We ran WC on the Nb-Ni-Al compound NbNi₉Al₂ (P4/mmm) (remark: doubtful) and found that its average DOS within approximately ±0.4 eV of the Fermi level is 0.500 states/eV per atom.
When Ti6CN5 (P2/m) (+0.8% biaxial strain in the (001) plane) is calculated with GGA-PBE, the average DOS within approximately ±0.4 eV of the Fermi level is 0.383 states/eV per atom.
We ran GGA-PBEsol on Ag9Pd5 (P3m1) (remark: doubtful) and found that its average DOS within approximately ±0.4 eV of the Fermi level is 0.613 states/eV per atom.
We ran GGA-PBE on the cobalt bismuth sulfide Co₃Bi₂S₂ (C2/m) and found that its average DOS within approximately ±0.4 eV of the Fermi level is 0.685 states/eV per atom, its spin polarization near the Fermi level is -12.98 % and its largest local magnetic moment (spin contribution) is 0.472 μB.
We ran DFT-LDA on ordered ReS₀.₂₅Te₁.₇₅ (P3m1) and found that its average DOS within approximately ±0.4 eV of the Fermi level is 0.881 states/eV per atom and its largest local magnetic moment (spin contribution) is 0.020 μB.
When the vanadium tantalum niobium carbide V₃TaNb₂C₆ (P6̄) is calculated with GGA-PBEsol, the average DOS within approximately ±0.4 eV of the Fermi level is 0.525 states/eV per atom.
When the tantalum ruthenium sulfide Ta₄RuS₈ (P3̄m1) is calculated with r²SCAN, the average DOS within approximately ±0.4 eV of the Fermi level is 0.453 states/eV per atom.
When the hafnium zirconium niobium oxide HfZrNb₂O₈ (Amm2) ((001) in-plane biaxial strain of +2%, no out-of-plane cell relaxation) is calculated with GGA-PBEsol (remark: doubtful: the average over energy may be far from the value at the Fermi level itself, and can even change the other way), the average DOS within approximately ±0.4 eV of the Fermi level is 0.557 states/eV per atom.
When HfTaSi (Pnma) is calculated with r²SCAN, the average DOS within approximately ±0.4 eV of the Fermi level is 0.473 states/eV per atom.
When the iron platinum germanide Fe₉Pt₂Ge (Cmmm) (ε_[100] = -1.5%, uniaxial) is calculated with GGA-PBE, the average DOS within approximately ±0.4 eV of the Fermi level is 0.965 states/eV per atom, the spin polarization near the Fermi level is -39.40 %, the largest local magnetic moment (spin contribution) is 2.642 μB, the ΔE vs. the undeformed cell is 1.601 meV atom⁻¹ and the uniaxial stress σ (positive in tension) is -2.772 GPa.
When the zinc cobalt nickel oxide ZnCoNiO₄ (Imma) is calculated with GGA-PBE, the average DOS within approximately ±0.4 eV of the Fermi level is 0.351 states/eV per atom, the spin polarization near the Fermi level is 67.89 % and the largest local magnetic moment (spin contribution) is 0.847 μB.
When ordered Mg₀.₅Hg₀.₅Te₅ (C2/m) (at 4 gigapascals) is calculated with r²SCAN, the average DOS within approximately ±0.4 eV of the Fermi level is 0.350 states/eV per atom.